First-principles data

Q: What does Boltzmann equation in PET-MAD, on a structure that the potential relaxed and DFT didn't give for clinosafflorite (CoAs$_2$) (temperature: 300)?
A: The off-diagonal share of the lattice thermal conductivity at 300 K in an MLIP-based BTE calculation is 1 %, the fractional four-phonon scattering rate Γ$_4$/Γ$_{tot}$ of heat-carrying phonons at 300 K from the Boltzmann transport equation (BTE) using an ML interatomic potential is 5 % and the MFP below which phonons contribute 50% of κ$_{lat}$ at 300 K (ML potential, BTE) is 66.3 nm.

Task: estimate the Boltzmann equation in PET-MAD, on a structure that the potential relaxed and DFT didn't result for Sr$_2$BaBr$_5$Cl (space group Pm) (temperature: 300).
Answer: off-diagonal share of the lattice thermal conductivity at 300 K in an MLIP-based BTE calculation 38 %, fractional four-phonon scattering rate Γ$_4$/Γ$_{tot}$ of heat-carrying phonons at 300 K from the Boltzmann transport equation (BTE) using an ML interatomic potential 14 % and MFP below which phonons contribute 50% of κ$_{lat}$ at 300 K (ML potential, BTE) 4.5 nm

Task: estimate the Boltzmann equation in PET-MAD, on a structure that the potential relaxed and DFT didn't result for PdCsTe$_2$ (space group C2/m) (temperature: 300).
Answer: off-diagonal share of the lattice thermal conductivity at 300 K in an MLIP-based BTE calculation 34 %, fractional four-phonon scattering rate Γ$_4$/Γ$_{tot}$ of heat-carrying phonons at 300 K from the Boltzmann transport equation (BTE) using an ML interatomic potential 12 %, MFP below which phonons contribute 50% of κ$_{lat}$ at 300 K (ML potential, BTE) 4.2 nm, aa component of the lattice thermal conductivity tensor at 300 K (phonon Boltzmann equation, ML interatomic potential) 0.31 W/(m K), κ$_{lat}$ along the b axis at 300 K from the phonon Boltzmann equation with a machine-learned potential 0.16 W/(m K) and lattice contribution to the c-axis thermal conductivity at 300 K from Boltzmann transport theory with a machine learning potential (MLP) 0.34 W/(m K)

Task: estimate the Boltzmann equation in PET-MAD, on a structure that the potential relaxed and DFT didn't result for TaYO$_4$ (space group P2/c) (temperature: 300).
Answer: off-diagonal share of the lattice thermal conductivity at 300 K in an MLIP-based BTE calculation 5 %, fractional four-phonon scattering rate Γ$_4$/Γ$_{tot}$ of heat-carrying phonons at 300 K from the Boltzmann transport equation (BTE) using an ML interatomic potential 3 % and MFP below which phonons contribute 50% of κ$_{lat}$ at 300 K (ML potential, BTE) 23.8 nm

Q: What does Boltzmann equation in PET-MAD, on a structure that the potential relaxed and DFT didn't give for Pd$_2$Na$_2$O$_3$ (space group Imm2) (temperature: 300)?
A: The off-diagonal share of the lattice thermal conductivity at 300 K in an MLIP-based BTE calculation is 2 %, the fractional four-phonon scattering rate Γ$_4$/Γ$_{tot}$ of heat-carrying phonons at 300 K from the Boltzmann transport equation (BTE) using an ML interatomic potential is 9 % and the MFP below which phonons contribute 50% of κ$_{lat}$ at 300 K (ML potential, BTE) is 21.7 nm.

Task: estimate the Boltzmann equation in PET-MAD, on a structure that the potential relaxed and DFT didn't result for NaLaSe2 (space group R-3m) (temperature: 300).
Answer: off-diagonal share of the lattice thermal conductivity at 300 K in an MLIP-based BTE calculation 3 %, fractional four-phonon scattering rate Γ$_4$/Γ$_{tot}$ of heat-carrying phonons at 300 K from the Boltzmann transport equation (BTE) using an ML interatomic potential 13 % and MFP below which phonons contribute 50% of κ$_{lat}$ at 300 K (ML potential, BTE) 15.8 nm

Q: What does Boltzmann equation in PET-MAD, on a structure that the potential relaxed and DFT didn't give for Be$_3$Sc$_2$P$_4$ (space group P6$_3$mc) (temperature: 300)?
A: The off-diagonal share of the lattice thermal conductivity at 300 K in an MLIP-based BTE calculation is 2 %, the fractional four-phonon scattering rate Γ$_4$/Γ$_{tot}$ of heat-carrying phonons at 300 K from the Boltzmann transport equation (BTE) using an ML interatomic potential is 8 % and the MFP below which phonons contribute 50% of κ$_{lat}$ at 300 K (ML potential, BTE) is 25.6 nm.

Task: estimate the Boltzmann equation in PET-MAD, on a structure that the potential relaxed and DFT didn't result for Na2CdGeO4 (space group Pmn21) (temperature: 300).
Answer: off-diagonal share of the lattice thermal conductivity at 300 K in an MLIP-based BTE calculation 5 %, fractional four-phonon scattering rate Γ$_4$/Γ$_{tot}$ of heat-carrying phonons at 300 K from the Boltzmann transport equation (BTE) using an ML interatomic potential 10 % and MFP below which phonons contribute 50% of κ$_{lat}$ at 300 K (ML potential, BTE) 37.5 nm

Task: estimate the Boltzmann equation in PET-MAD, on a structure that the potential relaxed and DFT didn't result for SrRbSb (space group F$\bar{4}$3m) (temperature: 300).
Answer: off-diagonal share of the lattice thermal conductivity at 300 K in an MLIP-based BTE calculation 5 %, fractional four-phonon scattering rate Γ$_4$/Γ$_{tot}$ of heat-carrying phonons at 300 K from the Boltzmann transport equation (BTE) using an ML interatomic potential 16 % and MFP below which phonons contribute 50% of κ$_{lat}$ at 300 K (ML potential, BTE) 22.0 nm

Q: What does Boltzmann equation in PET-MAD, on a structure that the potential relaxed and DFT didn't give for half-Heusler RuTaSb (temperature: 300)?
A: The off-diagonal share of the lattice thermal conductivity at 300 K in an MLIP-based BTE calculation is 1 %, the fractional four-phonon scattering rate Γ$_4$/Γ$_{tot}$ of heat-carrying phonons at 300 K from the Boltzmann transport equation (BTE) using an ML interatomic potential is 3 % and the MFP below which phonons contribute 50% of κ$_{lat}$ at 300 K (ML potential, BTE) is 36.6 nm.

Task: estimate the Boltzmann equation in PET-OMat, on a structure that the potential relaxed and DFT didn't result for NdAgTe$_2$ (space group P2$_1$2$_1$2) (temperature: 300).
Answer: off-diagonal share of the lattice thermal conductivity at 300 K in an MLIP-based BTE calculation 39 %, fractional four-phonon scattering rate Γ$_4$/Γ$_{tot}$ of heat-carrying phonons at 300 K from the Boltzmann transport equation (BTE) using an ML interatomic potential 13 %, MFP below which phonons contribute 50% of κ$_{lat}$ at 300 K (ML potential, BTE) 17.9 nm, aa component of the lattice thermal conductivity tensor at 300 K (phonon Boltzmann equation, ML interatomic potential) 0.59 W/(m K), κ$_{lat}$ along the b axis at 300 K from the phonon Boltzmann equation with a machine-learned potential 0.56 W/(m K) and lattice contribution to the c-axis thermal conductivity at 300 K from Boltzmann transport theory with a machine learning potential (MLP) 0.54 W/(m K)

Task: estimate the Boltzmann equation in PET-MAD, on a structure that the potential relaxed and DFT didn't result for ZrNaCsF$_6$ (space group F$\bar{4}$3m) (temperature: 300).
Answer: off-diagonal share of the lattice thermal conductivity at 300 K in an MLIP-based BTE calculation 14 %, fractional four-phonon scattering rate Γ$_4$/Γ$_{tot}$ of heat-carrying phonons at 300 K from the Boltzmann transport equation (BTE) using an ML interatomic potential 24 % and MFP below which phonons contribute 50% of κ$_{lat}$ at 300 K (ML potential, BTE) 25.0 nm

Task: estimate the Boltzmann equation in PET-MAD, on a structure that the potential relaxed and DFT didn't result for CsSrBi (space group P4/nmm) (temperature: 300).
Answer: off-diagonal share of the lattice thermal conductivity at 300 K in an MLIP-based BTE calculation 3 %, fractional four-phonon scattering rate Γ$_4$/Γ$_{tot}$ of heat-carrying phonons at 300 K from the Boltzmann transport equation (BTE) using an ML interatomic potential 11 % and MFP below which phonons contribute 50% of κ$_{lat}$ at 300 K (ML potential, BTE) 11.3 nm

Task: estimate the Boltzmann equation in PET-MAD, on a structure that the potential relaxed and DFT didn't result for YAlTe3 (space group R3m) (temperature: 300).
Answer: off-diagonal share of the lattice thermal conductivity at 300 K in an MLIP-based BTE calculation 0.0 %, fractional four-phonon scattering rate Γ$_4$/Γ$_{tot}$ of heat-carrying phonons at 300 K from the Boltzmann transport equation (BTE) using an ML interatomic potential 7 % and MFP below which phonons contribute 50% of κ$_{lat}$ at 300 K (ML potential, BTE) 65.6 nm